DFT results

At the HSE06 ΔSCF on r²SCAN+rVV10 geometries level, a Nb atom (bonded to 5 Cl, and to O of the surface) of intact adsorbed NbCl5 on silanol-terminated SiO2 (α-cristobalite, (101) face) with 4.9 single ≡Si–OH sites per nm² (surface coverage 0.61 nm⁻²) (remark: not checked against measurements; less sure for a transition metal in a compound) shows a Nb 3d5/2 core-level shift with respect to Nb bound to 5 Cl atoms in gaseous NbCl5 of -0.73 eV.

According to r2SCAN meta-GGA, an O atom (bonded to 1 Ga and 2 Zn; 2.98 Å from the defect) at an O vacancy holding one H (charge +1; as H on metal; the missing O was bonded to 2 Ga and 1 Zn; nearest metals Ga at 1.8 Å, Ga at 2.1 Å, Ga at 3.2 Å, Zn at 3.4 Å and Zn at 3.4 Å) in amorphous In-Ga-Zn oxide (In:Ga:Zn = 1:1:2) (remark: such values missed their lab check; a learned potential made the glass; includes a lasting rearrangement of the glass; the sign means little, as η is near 1) has a C_Q(¹⁷O) of -4.39 MHz and an EFG asymmetry parameter η of 0.98.

At the RPBE//rev-vdW-DF2 level, the reaction Mo(CO)* → Mo* + CO* on Mo/N-terminated β-Mo2N(001) (remark: an earlier saddle may be higher) shows an activation energy from the adsorbed reactant of 0.40 eV.

At the r²SCAN+rVV10//rev-vdW-DF2 level, the SiHF2 adsorbate on W(110) (remark: the same calculation in rev-vdW-DF2 missed its lab check) shows a formation energy relative to HF(g), SiH4(g) and H2(g) of -4.64 eV.

According to r2SCAN meta-GGA, Cu5Sn2S7 (space group C2, No. 5) (structure optimized with r2SCAN, axes chosen so that a > c > b) has a constant-mean-free-path ρλ (harmonic mean over the three principal axes) of 36.2 ×10⁻¹⁶ Ω m².

According to DD-PBE0, the N dopant at the O site of amorphous Ga-Zn-O with cation ratio Ga:Zn = 1:5 (O site with Ga–O = 1.87 Å and Zn–O = 2.02, 2.03, 2.12 Å before defect formation) (remark: a learned potential made the glass; not checked against measurements, and a related check on crystals missed; one site in one model) has a reaction energy Er for occupying the vacant O site from ½N2 (charge state going from 0 to -1, electron chemical potential at the CBM, negative if downhill) of -0.80 eV and a reaction energy Er for occupying the vacant O site from ½N2 (charge state going from +2 to -1, electron chemical potential at the CBM, negative if downhill) of -1.72 eV.

According to r2SCAN meta-GGA, Zn on Zr's site in ZrSiO4 (space group I41/amd) has a no. of unpaired e⁻ (charge 0) of 0.0, a no. of unpaired e⁻ (charge -1) of 1 and a no. of unpaired e⁻ (charge -2) of 0.0.

At the CCSD(T)//PBE0-D3(BJ) level, the gas-phase reaction Al(CH3CH(CH2)CH3)2(Me-amd) → Al(CH3CH(CH2)CH3)2 + Me-amd (Me-amd: N,N'-dimethylacetamidinate) (remark: not checked against measurements; the program warned about an electronic state) shows a reaction enthalpy at 298 K of 521.5 kJ/mol.

At the LAK on r²SCAN geometries level, a Ga atom (with a share of the trapped electrons; neighbours O at 1.87, 1.91 and 1.93 Å; nearest metal In at 2.68 Å; 1.56 Å from the defect) at an O vacancy holding one H (charge -1; as H on metal; the missing O was bonded to 3 In and 1 Ga; nearest metals Ga at 1.6 Å, In at 1.7 Å, In at 2.3 Å, In at 2.5 Å and Ga at 3.7 Å) in amorphous In-Ga-Zn oxide (In:Ga:Zn = 3:2:1) (remark: such values missed their lab check; a learned potential made the glass; it may ionize in a larger cell; metals trap two of the electrons, and in HSE06 such forms are almost never as stable as charge +1) shows a ⁷¹Ga quadrupolar coupling constant C_Q of -21.5 MHz and an EFG asymmetry parameter η of 0.30.

At the CCSD(T)//ωB97X-D3(BJ) level, the dipolar dissociation (DD) channel e⁻ + LaFCl2 → F⁻ + [LaCl2]⁺ + e⁻ (gas phase) (remark: not checked against measurements) shows a thermodynamic threshold (T = 0 K) of 9.40 eV.

At the r²SCAN+rVV10 level, the reaction GeCl2(g) + Cl* → GeCl3* (insertion in a surface bond) at a surface Si atom on Cl/Si(111) (in-plane supercell area of 1.15 nm²) shows a TS bond length of the new Ge-Si bond of 2.72 Å, a TS bond length of the new Ge-Cl bond of 2.36 Å and a saddle-point distance R(Si···Cl) of the bond broken in the reaction of 2.48 Å.

At the r²SCAN-D4/SMD//B3LYP-D4 with no outer waters level, the aqueous conversion of [Mg(HPO4)(H2O)5] (octahedral, singlet, ligand bound by 1 phosphoryl O, protonated at phosphoryl O) to [Mg(HPO4)(H2O)4] (octahedral, singlet, ligand bound by 2 phosphoryl O, protonated at phosphoryl O) (balanced by liquid water; ligand, in any protonation state: phosphate) (remark: not checked against measurements) shows a ΔG°(25 °C) of 14.5 kJ/mol.

At the LDA on r²SCAN+rVV10 geometries level, a free-standing (001) slab of polar orthorhombic (Pca21) HfO2 with 6 cation layers (c-axis polarization, 1×2 cell (52 Å²) containing 1 O vacancy and 2 Nd in place of Hf, the dopants in the outermost cation plane on the P− side, with 2 OH⁻ adsorbed on P+ and 2 H⁺ on P−) (remark: not checked against measurements; sensitive to the arrangement of H) shows a ΔE_vac(doped) − ΔE_vac(undoped) with ΔE_vac taken as positive minus negative polar face of 0.30 eV.

According to r²SCAN+rVV10 on rescaled PBEsol geometries, the A step (close-packed, with a square microfacet) on the (111) surface of Al3Sc (L12 structure, unreconstructed, one layer high, from the vicinal (223) surface with terraces 11.6 Å wide, lowest-energy edge termination in PBEsol at midway chemical potentials, whose least coordinated atom is Sc with 7 neighbours, with 0.33 more Sc atoms per period than the crystal and its terraces would have) (remark: such dipoles came out smaller than the few measured ones) has a step dipole moment per repeat unit (positive when it reduces the work function) of 0.548 D.

At the r²SCAN on r²SCAN+rVV10 geometries level, a Si atom (bonded to H and 3 C) of intact adsorbed SiHMe3 on bare Ru(0001) surface (surface coverage 0.99 nm⁻²) (remark: at best metastable, as a reacted form is lower) shows a ground-state Bader charge of Si of 2.74 e, a Q_Bader of Si (final state, incl. core-hole charge) of 1.74 e and an increase in the adsorbate's Bader electron population with the core hole (an overestimate of the charge transfer) of 0.32.

At the r²SCAN+rVV10 level, scandium-doped tetragonal ZrO2 (space group P42/nmc) with Sc on 6.25% of its cation sites and compensating vacancies on 1.56% of its O sites (-2% biaxial strain relative to the polar phase's (111) plane, lowest-energy orientation for this phase, one Zr30Sc2O63 SQS cell) shows an average volume per cation of 33.26 Å³ and a mean in-plane stress (tensile positive) of -2.3 GPa.

According to transition-state theory on PBE0-D3(BJ) on r²SCAN+rVV10 geometries, one N2 molecule in amorphous SiBCN with 8 at.% H (Si28B24N54C8H10 model) (remark: not checked against measurements; the glass is a bond-switching model; for the intact gas, which may also react with the glass; uncertain by an order of magnitude or more; a real film may be far more permeable; in some cells what the saddle joins is unconfirmed, or the top is approximate, as no saddle converged, or counted from a lower form of the glass) has a base-10 logarithm of the dilute-gas permeability P in mol/(m s Pa) at 25 °C, median across 5 cells of -37.2, a base-10 logarithm of the dilute-gas permeability P in mol/(m s Pa) at 200 °C, median across 5 cells of -29.2 and a base-10 logarithm of the dilute-gas permeability P in mol/(m s Pa) at 400 °C, median across 5 cells of -25.0.

At the r²SCAN on r²SCAN+rVV10 geometries level, a Cl atom (bonded to Ga of the surface) of the adsorbed product of the step HfCl4 → HfCl3* + Cl* on bare GaN (10-10) substrate (surface coverage 1.01 nm⁻²) (remark: the product may have lower forms) shows a ground-state Bader charge of Cl of -0.62 e, a Q_Bader of Cl (final state, incl. core-hole charge) of 0.07 e and an increase in the adsorbate's Bader electron population with the core hole (an overestimate of the charge transfer) of 0.25.

At the r²SCAN-D4//ωB97X-D3(BJ) level, gaseous W(O)H2 (name: dihydridooxotungsten) (remark: not checked against measurements; a ground state's spin is unsure) shows an adiabatic electron affinity Eea of 1.27 eV and a vertical detachment energy (VDE) of the anion of 1.30 eV.

At the PBE0-D3(BJ)//ωB97X-D3(BJ) level, the gas-phase dissociative electron attachment e⁻ + WO2H → W(O)H⁻ + O (remark: not checked against measurements) shows a thermodynamic threshold (T = 0 K) of 5.87 eV.

At the harmonic transition-state theory on RPBE//rev-vdW-DF2 level, the reaction Al(iPr-amd)I2* → Al(iPr-amd)I* + I* on Al-terminated θ-CuAl2(001) (iPr-amd: N,N'-diisopropylacetamidinate) (remark: the reactant is unbound in this method, so this means little) shows a log₁₀ of the forward rate constant kf (s⁻¹) at 200 °C of 12.0, a log₁₀ of the forward rate constant kf (s⁻¹) at 300 °C of 12.1 and a log₁₀ of the forward rate constant kf (s⁻¹) at 400 °C of 12.2.

According to r2SCAN meta-GGA, crystalline Si3Ge (P-4m2) with 7.5×10²⁰ cm⁻³ of B impurities at 2.08% Si-site occupancy (ordered alloy, periodic array of neutral dopants, site beside 4 Si, at the undoped r2SCAN lattice, a competing form, moved to the site beside 2 Si and 2 Ge, site symmetry mm2) (remark: not checked against measurements) has an excess energy over the preferred structure with the dopant on a site of -42m symmetry of 0.120 eV, an average B nearest-neighbor distance of 2.120 Å, a smallest interatomic separation between B and its nearest neighbors (NN) of 2.089 Å, a maximum nearest-neighbor (NN) distance d_max of B of 2.151 Å and a displacement of the B atom from its ideal lattice site of 0.02 Å.

According to LC-ωPBE-D3(BJ)/SMD//B3LYP-D4 with no outer waters, aqueous complex formation ([La(HO2)(H2O)7]^2+ + HO2^- = [La(HO2)2(H2O)5]^+ + 2 H2O) (ligand, in any protonation state: peroxide) (remark: the same calculation in ωB97M-V/SMD missed its lab check; the method's mean absolute error on like measurements is 8.8 log units) has a binding constant expressed as log10 K at 25 °C of 8.0.

According to DFT-LDA, w-ZnO:Be with Be at 25% of cation sites ((0001) film, in-plane biaxial strain +2%, a single quasi-random Zn36Be12O48 configuration) (remark: not checked against measurements) has a low-frequency dielectric constant for E ⊥ c, clamped cell of 9.28 and a κ33 (static, fixed strain) of 10.10.